Calculated properties

According to r²SCAN+rVV10, a full inhibitor layer of diethyl disulfide (bound by Et2S2 → 2 C2H5S*) on bare Ru(0001) slab (surface cell area 1.57 nm², 2.5 molecules nm⁻²) has a work function of 2.77 eV.
At the DFT-PBEsol level, Al incorporated on the C sublattice in 4H-SiC (4H phase, h site of the C sublattice, +1 charge state, spin moment 2 μB) (remark: its small supercell probably lowers the symmetry; from a small supercell, whose images affect the defect strongly; sensitive to a small gap between the defect's levels) shows a minimum principal value of the onsite force-constant tensor Φii of the aluminum atom of 13.8 eV/Å², an on-site force constant of Al along the intermediate principal axis of 14.2 eV/Å² and a largest eigenvalue of the on-site force-constant matrix of Al of 20.3 eV/Å².
At the HSE06 + transition-state theory with a kT/h prefactor level, a Si dangling bond (backed by three O) near the interface of SiO2 on the polar faces of 4H-SiC (4.6 Å into the amorphous SiO2 from interface 1, the Si face, (0001), of 4H-SiC against SiO2, total charge 0, reaction: Si• + H2 → Si-H + H) (remark: one path at one site in one model; this method missed its lab check) shows a log₁₀ of the forward reaction rate (s⁻¹) including zero-point energy at 125 °C of 8.5 and a log₁₀ of the forward reaction rate (s⁻¹) including zero-point energy at 400 °C of 10.5.
According to PBEsol on rescaled r²SCAN geometries, a suspended (111)-oriented film, 0.62 nm in thickness, of nickel silicide (NiSi2) [Fm-3m] (6 atomic layers thick, Si surface and Ni subsurface layers on each side, 0.78 Å apart before relaxation) (remark: a slightly lower magnetic state may exist) has an electronic density of states at the Fermi energy, N(EF) of 0.713 states/(eV atom).
According to DFT-PBEsol, Ti-doped antipolar orthorhombic Pbca ZrO2 with 6.25% of the cation sites occupied by Ti (fully relaxed Zr30Ti2O64 supercell, one special quasi-random structure) (remark: not checked against measurements) has a calculated electronic band gap (counting any defect levels) of 3.02 eV.
At the DFT-HSE06 level, interstitial W in B4C [Cm] (remark: a lower state may be missing; spin-orbit coupling matters here, and is left out; less sure for a partly filled d or f shell; a charge may not be stable; the host's gap may be too narrow; this method missed its lab check) shows a (2+/+) defect level above the top of the valence band of 1.52 eV, a (2+/+) defect level below the bottom of the conduction band of 2.27 eV, a (+/0) defect level above the top of the valence band of 1.57 eV, a (+/0) defect level below the bottom of the conduction band of 2.23 eV, a (2-/3-) defect level above the top of the valence band of 3.65 eV and a (2-/3-) defect level below the bottom of the conduction band of 0.15 eV.
At the DFT-r2SCAN level, Cu incorporated on the Al sublattice in intermetallic NiAl [Pm-3m] shows a Cu Bader charge of -0.11 e, a Cu magnetic moment of 0.0 Bohr magnetons, a trace of the relaxation volume tensor of -1.9 Å^3, a d_min(Cu-Ni) of 2.51 Å and a d_min(Cu-Al) of 2.82 Å.
At the ωB97X-D3(BJ) level, gaseous V(vinyl)Cl3⁻ (triplet, anion of: trichloro(vinyl)vanadium) shows a central atom–ligand distance d(V–C) of 2.031 Å, a central atom–ligand distance d(V–Cl) of 2.261 Å, a θ_min(C–V–Cl) of 106 °, a largest carbon–vanadium–chlorine bond angle of 108 °, a smallest angle between two V–Cl bonds at the same V atom of 111 ° and a maximum Cl–V–Cl valence angle of 112 °.
According to r²SCAN+rVV10, the etch step (*O)3SiCl + HCl(g) → (*O)2SiCl2 + *OH (HCl breaking the Si-O back bond) on amorphous SiO2 with 4.1 OH per nm² (at the Si that starts bonded to O at 1.61, O at 1.62, O at 1.64 and Cl at 2.04 Å, whose 1.64 Å bond breaks, 1.45 nm² cell) (remark: one patch of a glass that a learned potential made; one site of one small amorphous model; the reference surface relaxed to a lower form; the surface is metastable, as it has a lower form) has a length of the new silicon–chlorine bond in the reaction product of 2.04 Å and a length of the new oxygen–hydrogen bond in the reaction product of 0.97 Å.
At the one-shot HSE06 on r²SCAN+rVV10 orbitals and geometries level, a β-Ga2O3(001) slab in vacuum (8 cation layers, bulk space group C2/m) (12.2 x 3.0 x 5.8 Å reference cell for hkl, uncovered surfaces) (remark: not checked against measurements) shows a specific surface energy (mean of both faces) of 1.45 J m-2 and an energy relative to the bulk β (C2/m) phase of 210.7 meV per cation.
According to optB88-vdW//rev-vdW-DF2, the reaction Rh(PF3)* → Rh* + PF3* on Si-terminated MnP-type RhSi(011) (axes b < a < c) (remark: this method puts whole depositions too far uphill) has a surface reaction energy ΔE, each adsorbate in its own cell of 0.68 eV.
At the rev-vdW-DF2 level, SiI3* dissociation to SiI2* and I* on the Co/Si-terminated CoSi(100) surface at a preadsorbed O coverage of 7.7 nm⁻² (lateral cell area: 1.17 nm²) (remark: the layer has a lower arrangement that the search missed; the saddle has no imaginary mode on a rigid slab; the surface itself rearranges; the layer rearranges into a lower form than its reference) shows a d(I–Si) at the transition state for the bond being cleaved of 4.44 Å and a q_ads(TS), net Bader charge of 0.07 e.